Calculated properties

orthorhombic AuCuZn2 intermetallic in Pmmn, no. 59; PBEsol; lowest optical phonon at the zone centre (negative if imaginary) 60.21 cm⁻¹
rhombohedral LuSiO in R-3m, no. 166; PBEsol; lowest optical phonon at the zone centre (negative if imaginary) 93.95 cm⁻¹; onset of strong absorption (10 per μm) 1.809 eV; reflectance at 589 nm 39.56 %; refractive index at 589 nm 4.162; extinction coefficient at 589 nm 0.948; refractive index at 193 nm 1.368